DFT results

1. RuH2(PF3)3 adsorbed on Ru/Si-terminated CsCl-type RuSi(110): RPBE//rev-vdW-DF2 (remark: the same calculation in rev-vdW-DF2 missed its lab check) formation energy (against Ru(s), HF(g), PH3(g) and H2(g)) -5.01 eV
2. a-InGaZnO (In:Ga:Zn = 1:3:2), Ga atom (bonded to 4 O at 1.82 to 1.93 Å), non-defective cell, melt-quench realization 5: r²SCAN (remark: such values missed their lab check; a learned potential made the glass) quadrupole coupling C_Q of ⁷¹Ga -19.8 MHz, field-gradient asymmetry η 0.66
3. dissociation of adsorbed CH2NH2 into adsorbed CHNH2 and an adsorbed H atom on Si-terminated PtSi(011) (axes b < a < c): rev-vdW-DF2 C-H distance in the transition state (breaking bond) 1.78 Å, magnitude of the transition state's imaginary frequency (rigid slab) 589 cm-1, net Bader charge on the adsorbate in the transition state -0.38 e, zero-point correction to the forward barrier -0.20 eV
4. α-cristobalite SiO2(101) with 4.9 single silanols per nm², C atom (in C6H18HfN3OZn; bonded to 3 H and N; one of 6 alike) of the adsorbed product of the step Zn-O-H* + Hf(NMe2)4 → Zn-O-Hf(NMe2)3* + HNMe2 (earlier: ZnMe2 binds at O-H and loses Me as CH4, then H2O replaces the grafted group's Me with OH, releasing CH4), coverage 0.61 per nm²: r²SCAN+rVV10 (remark: the product may have lower forms) shortest bond length C-H 1.09 Å, longest bond length C-H 1.10 Å, bond length C-N 1.45 Å, height above the adsorbate-free surface's top heavy atom 5.9 Å
5. melt-quenched amorphous InGaZnO4 (quench rate 270 K/ps), In atom (bonded to 6 O; 3.83 Å from the defect) at an O vacancy (charge 0; the missing O was bonded to 1 In and 2 Ga; nearest metals Ga at 1.7 Å, In at 2.0 Å, Ga at 2.1 Å, Ga at 3.0 Å and Zn at 3.3 Å): HSE06 on r²SCAN geometries (remark: such values missed their lab check, which had only other elements; a learned potential made the glass) quadrupole coupling C_Q of ¹¹⁵In -243 MHz
6. bare RuAl (110) substrate, intact adsorbed NH3, coverage = 1.00/nm2: r²SCAN on r²SCAN+rVV10 geometries work function with the adsorbate 3.86 eV
7. wurtzite AlN with Ca on 25% of the cation sites and Ge on 25% of the cation sites, stress-free, one quasi-random Al24Ca12Ge12N48 cell: r²SCAN (remark: the same calculation in r2SCAN+rVV10 missed its lab check) optical permittivity perpendicular to c 4.92, optical permittivity along c 5.01
8. Si(100)-(2×1):Cl with one Cl per dimer atom, etch step (*Si)2(*SiCl)Si• + CF4(g) → (*Si)2(*SiCl)SiF + CF3(g) (the dangling bond taking F from CF4), 1.18 nm² slab model: rev-vdW-DF2//r²SCAN+rVV10 (remark: r2SCAN+rVV10 missed its lab check on barriers; semilocal DFT tends to lower or remove radicals' barriers) activation barrier (from the adsorbed state) 0.92 eV, transition-state energy (relative to the separated reactants) 0.77 eV, reverse barrier (from the adsorbed products) 1.10 eV, overall barrier (largest rise from any state to a later one, desorption included) 0.92 eV
9. production of CF3⁻ plus BH2 by dissociative attachment of a free electron to vapor-phase BH2(CF3): B2GP-PLYP-D3(BJ)//ωB97X-D3(BJ) (remark: not checked against measurements) thermochemical threshold energy at 0 K 2.65 eV
10. monoclinic diarsenic triselenide (P21/c), nitrogen interstitial defect: r²SCAN+rVV10 distance from the N atom to its nearest neighbour, Se (charge -1) 1.87 Å
11. the reaction Ir(CH2CHCH2)3* + O* → Ir(CH2CHCH2)2(CH2CHCH)* + OH* on Ir(211): RPBE//rev-vdW-DF2 (remark: this method puts whole depositions too far uphill) reaction energy (each species adsorbed separately) -0.36 eV
12. free-standing cubic (P-43m) HfO2(111) slab with 5 cation layers, O → NH substitution, 2 per 44 Å² on each side: LDA on r²SCAN+rVV10 geometries (remark: not checked against measurements; the film left that phase as it relaxed, and what it became depends on the search) excess energy per surface area (mean of both faces, relative to the crystal and free NH3 and H2O at 0 K) 2.048 J/m², energy relative to the bulk monoclinic (P21/c) phase and free NH3 and H2O at 0 K 695.2 meV per cation
13. 4H-carborundum, complex of antisite silicon on the carbon sublattice and antisite carbon on the silicon sublattice, 4H polytype, charge 0, Cs symmetry, local vibrational mode: the highest of 4: RPBE at r²SCAN's lattice (remark: may lie within the host's longitudinal optical band) harmonic wavenumber 959 cm-1
14. cleavage of free CuCl(OH)⁺ into CuCl and OH with the charge remaining on CuCl: ωB97M-V//ωB97X-D3(BJ) (remark: not checked against measurements; unsure, as CCSD(T) disagrees; a ground state's spin is unsure) dissociation energy at 0 K 1.78 eV
15. IrPdB (Fdd2), r2SCAN-optimized geometry with lattice parameters c < a < b: r²SCAN + Boltzmann transport with a constant mean free path (remark: this method missed its lab check; the bands' parts of the mean Hall coefficient nearly cancel, so unequal scattering could change even its sign) ordinary weak-field Hall coefficient at 295 K (negative if electron-like) (field along a) -4.86 ×10⁻¹⁰ m³/C, ordinary weak-field Hall coefficient at 295 K (negative if electron-like) (field along b) -0.982 ×10⁻¹⁰ m³/C, ordinary weak-field Hall coefficient at 295 K (negative if electron-like) (field along c) 1.17 ×10⁻¹⁰ m³/C, ordinary weak-field Hall coefficient at 295 K (negative if electron-like) (averaged over directions) -1.56 ×10⁻¹⁰ m³/C
16. reaction Ta((CH3)3CN)(N(CH3)2)* → Ta((CH3)3CN)* + N(CH3)2* on N-terminated ε-TaN(10-11): r²SCAN+rVV10//rev-vdW-DF2 (remark: this method puts whole depositions too far uphill) reaction energy (each species adsorbed separately) 0.40 eV
17. B19 MoRh (Pmma): TASK (remark: not checked against measurements; the lattice has imaginary phonons at 295 K in one or more functionals) product ρλ of resistivity and mean free path (constant mean free path, along a) 6.67 ×10⁻¹⁶ Ω m², product ρλ of resistivity and mean free path (constant mean free path, along b) 5.17 ×10⁻¹⁶ Ω m², product ρλ of resistivity and mean free path (constant mean free path, along c) 7.30 ×10⁻¹⁶ Ω m², product ρλ of resistivity and mean free path (constant mean free path, averaged over directions) 6.24 ×10⁻¹⁶ Ω m²
18. added Sc atom in a-Al2O3, charge state +1, EF at midgap, averaged over the lowest-energy site of each cell: r²SCAN (remark: not checked against measurements; a learned potential made the glass; the glass settled further in some cells; charge or spin leaves the guest in some cells) solution energy (against bulk Sc) -1.25 eV, solution energy (against a free Sc atom) -5.26 eV
19. cleavage of the Ag(CO)–Cl bond in gas-phase AgCl(CO): r²SCAN-D4//ωB97X-D3(BJ) (remark: not checked against measurements) bond dissociation energy at 0 K 4.39 eV
20. gaseous ReO2Cl2, name: dichlorodioxorhenium: ωB97M-V without VV10//ωB97X-D3(BJ) dipole moment 0.56 D
21. Al(acac) adsorbed on Mo(111), acac: acetylacetonate: r²SCAN+rVV10//rev-vdW-DF2 (remark: the same calculation in rev-vdW-DF2 missed its lab check) formation energy (against Al(s), CH4(g), H2O(g) and H2(g)) 1.31 eV
22. gaseous PtCl(CO), name: carbonylchloroplatinum: CCSD(T)//ωB97X-D3(BJ) (remark: not checked against measurements) vertical ionization energy 10.30 eV, adiabatic ionization energy 9.76 eV, vertical electron affinity 3.55 eV, adiabatic electron affinity 3.74 eV, anion vertical detachment energy 3.88 eV
23. aqueous conversion of [Cu(C2H3O2)(H2O)5]⁺ (octahedral, doublet, ligand bound by 1 carboxyl O) to [Cu(C2H3O2)(H2O)3]⁺ (square pyramidal, doublet, ligand bound by 2 carboxyl O), balanced by liquid water; ligand, in any protonation state: acetate: ωB97M-V/SMD//B3LYP-D4 with no outer waters (remark: not checked against measurements) standard Gibbs energy change at 25 °C 4.7 kJ/mol
24. clean W(110), reaction Zr(NMe2)4 → Zr(NMe2)3* + NMe2* (Zr(NMe2)4 = tetrakis(dimethylamido)zirconium) at a full inhibitor layer of acetic acid (bound by AcOH → C2H3O2* + ½ H2; 7.4 per nm²), less one molecule per cell,, 1.48 nm² slab cell, gas phase at 10 Pa: transition-state theory on rev-vdW-DF2//r²SCAN+rVV10 (remark: not checked against measurements; a higher saddle may lie on the way; from a constrained structure, not a true saddle; the inhibitors move aside, over an unknown barrier; the product can fall back, so it assumes a further step that takes 1 s; with estimated vibrations) log10 of the net rate per site in s⁻¹, ignoring competing reactions (150 °C) -39.9, log10 of the net rate per site in s⁻¹, ignoring competing reactions (250 °C) -33.7, log10 of the net rate per site in s⁻¹, ignoring competing reactions (350 °C) -30.9